Calculated properties

[r²SCAN] rhombohedral AsBiLa2 in R-3m, (11-20) surface, film 8.9 angstroms in thickness: mean distance to the nearest neighbour = 3.021 Å, distance between the film's outermost nuclei = 7.180 Å, shortest distance between two atoms = 2.938 Å
[HISS] monoclinic Mo3S2Se3Te in Cm, two-dimensional structure, 2 layers thick: mean electron effective mass = 0.43 electron masses
[r²SCAN] Ti5Si3 in P63/mcm, Y substituting for Ti (8-fold site), 1 in 20: lattice constant a = 7.496 Å, lattice constant c = 5.194 Å, mean distance from the doped site to its 8 nearest neighbours = 2.740 Å, change in volume per atom = 3.036 %
[r²SCAN] trigonal C5Si3TaTi in P3m1, N(C) (site 2 of 5), on 1 of 20 sublattice sites: density of states within about 0.4 eV of the Fermi level = 0.169 states/eV per atom
[HSE06] Mg4BeZnS4Se2 in Amm2: mean electron effective mass = 0.35 electron masses
[PBEsol] orthorhombic Al5P2Sb3 in Imm2, P(Sb)× (site 1 of 2), relative to the pure elements, supercell of 30 atoms: formation energy = -0.78 eV
[r²SCAN+D3(BJ)] monoclinic GeMg2O6Si in P21/c, V(Si)×, 40 atoms/cell: net spin moment of the cell = 4 μB, largest spin moment on one atom = 0.562 μB
[HSE06] hexagonal Pd5Zn in P-62m: density of states within about 0.2 eV of the Fermi level = 0.863 states/eV per atom
[PBEsol] tetragonal C2PtU2 in I4/mmm, V(U)×, relative to the pure elements, supercell of 25 atoms: formation energy = 3.80 eV
[PBEsol] orthorhombic AlCaPt in Pbcm, (010) surface, film 11.3 angstroms in thickness (remark: doubtful): density of states within about 0.2 eV of the Fermi level = 0.484 states/eV per atom
[PBEsol] RuCo2Rh6 in Immm: net magnetic moment = 0.14 μB per atom
[r²SCAN] orthorhombic Si2TaZr3 in Fmm2, (110) surface, film 4.5 angstroms in thickness: surface energy = 2.14 J/m²
[r²SCAN+SOC] tetragonal AgPt5Zn4 in P4/mmm, Ag(Pt)× (site 3 of 3), relative to the pure elements, supercell of 40 atoms (remark: doubtful: it includes the strain energy of another functional's geometry): formation energy = 0.31 eV
[r²SCAN+D3(BJ)] tetragonal GaMg6Sn in P4/mmm, V(Mg)× (next to 4 Ga and 8 Mg), 32 atoms/cell: density of states within about 0.4 eV of the Fermi level = 0.359 states/eV per atom
[PBEsol+DMFT] tetragonal Hf2MnRh in P4/mmm, (110) surface, film 4.5 angstroms in thickness: largest lasting moment of a d shell in the paramagnet = 1.676 μB, largest instantaneous moment of a d shell = 2.501 μB, mass enhancement of the quasiparticles = 2.409
[HSE06] cubic Cu4HfIr in F-43m, Sc(Hf), on 1 of 4 sublattice sites: density of states within about 0.4 eV of the Fermi level = 0.525 states/eV per atom